reaction C₂F₃I(g) + e⁻ → CF₂CI⁺(g) + F(g) + 2e⁻, parent molecule: trifluoroiodoethylene by ωB97M-V//ωB97X-D3(BJ) => 0 K thermochemical threshold energy 13.76 eV
Sr-doped wurtzite ZnO with Sr on 16.7% of cation sites, stress-free, one quasi-random Zn40Sr8O48 cell by r²SCAN (remark: the same calculation in r2SCAN+rVV10 missed its lab check) => ε∞ perpendicular to c 4.12, out-of-plane optical dielectric constant (parallel to c) 4.14
beta-Si₃N₄, substitutional C impurity at the Si site, charge +1, spin 1/2, about Cs symmetry, nucleus: Si with 4 N at 1.73 Å, 1.73 Å from the atom with the most spin by DD-PBE0 on HSE06 geometries => Voronoi spin population of the atom 0.007 electrons
hydroxyl-terminated alpha-Al₂O₃ (0001) (15.3 bridging OH per nm²) at a HF coverage of 4.4 per nm², 1.37 nm² cell by r2SCAN+rVV10 (remark: a rebuilt layer, which a real surface needn't reach) => mean atoms-in-molecules (AIM) charge by Bader partitioning for added H with O coordination number 1 0.61 e, average H-O distance for added H with 1 bonded O neighbors 0.969 angstrom